First-principles data

hexagonal TiB2 (P6/mmm, #191), migration of the aluminum interstitial
functional: RPBE on r²SCAN geometries
remark: not checked against measurements; may not be converged with the cell's size
solution energy at the highest saddle (against bulk Al): 11.52 eV

MoSi2 (I4/mmm), Ru migration by the interstitial mechanism
functional: PBEsol on r²SCAN geometries
remark: not checked against measurements; may not be converged with the cell's size
solution energy at the highest saddle (against bulk Ru): 7.63 eV